HISS gives intermetallic MnPdNiGa [I-4m2, No. 119] a N(E) within ~0.2 eV of E_F of 0.266 states/eV per atom, a spin polarisation near the Fermi level of -2.95 % and a largest local magnetic moment (spin contribution) of 4.279 μB.
r²SCAN predicts that a germanium atom occupying a silicon lattice site in ZrSiO4 [I41/amd, No. 141] (1 in 6) has an a of 6.640 Å, a lattice parameter c of 6.036 Å, an average bond length at the dopant site (4 nearest neighbors) of 1.727 Å and a ΔV/V (per-atom volumes) of 1.297 %.
HSE predicts that Bi substituting for Ti in K2TiNbO6 [P4mm] (1 in 4) has a net spin magnetization integrated over the cell of 3 μB and a largest local magnetic moment (spin contribution) of 0.444 μB.
HISS predicts that Ba2MnAs2O8 [P-1] has a calculated widest band gap in the vicinity of the Fermi level of 4.689 eV, a calculated gap between the highest occupied and lowest unoccupied levels of 4.689 eV and a largest local magnetic moment (spin contribution) of 4.390 μB.
r²SCAN+D3(BJ) predicts that the (010) surface of InGaAs2 [Pmc21] (7.2 Å film) has an E_surf of 0.7 J/m2.
r²SCAN+D3(BJ)-ATM predicts that a phosphorus atom occupying a carbon lattice site in V3SiC [Cmcm, No. 63] (1 in 6) has a ΔE_sub of 1.7 eV.
WC gives an arsenic atom occupying a germanium lattice site in palladium nickel germanide PdNiGe [P4/nmm, No. 129] (1 in 8) (remark: doubtful: it includes the strain energy of another functional's geometry) a ΔE_sub of 0.6 eV.
r²SCAN gives intermetallic TaRuPt2 [P4/mmm, No. 123] an a of 3.861 Å and a lattice parameter c of 4.053 Å.
EAM (force field) predicts that A15 Mo3Pt [Pm-3n] has a Hill-averaged shear modulus G_H of 106.0 GPa, a VRH-averaged elastic modulus E of 279.9 GPa, a single-crystal elastic constant C11 of 441.7 GPa, a single-crystal elastic constant C12 of 169.4 GPa, a single-crystal elastic constant C44 of 89.58 GPa and a ν_VRH of 0.321.
GGA-PBEsol gives intermetallic FeCu2Al4 [I4/mmm, No. 139] a N(E) within ~0.4 eV of E_F of 0.469 states/eV per atom.
MACE-MPA-0 (machine-learned potential) gives Sc2Zr2Fe2SiGe3 [Cm] a V/N of 17 Å^3/atom.
MACE-MPA-0 (machine-learned potential) predicts that LaCu2Zn4 [I4/mmm] has a V/N of 17 Å^3/atom.
HSE gives ordered InP0.8Sb0.2(100) surface [Imm2, No. 44] (8.5 Å film) a VBM depth below vacuum of 5.5 eV.
r²SCAN predicts that InGa3As2Sb2 [Cm, No. 8] has an a of 14.09 Å, a lattice parameter b of 4.258 Å, a lattice parameter c of 7.358 Å and a conventional unit cell angle β of 99.91 degrees.
PET-MAD-S 1.6 (machine-learned potential) gives intermetallic Nb3AgHg [Fmm2, No. 42] a bulk modulus B_0 of 128 GPa.
r²SCAN predicts that an iron atom occupying a manganese lattice site in intermetallic CaMn2Bi2 [P-3m1, No. 164] (1 in 12) (remark: doubtful: the moment doesn't fit the electron count, so bands are partly filled on this k-mesh) has a net spin magnetization integrated over the cell of 1.137 μB and a largest local magnetic moment (spin contribution) of 4.443 μB.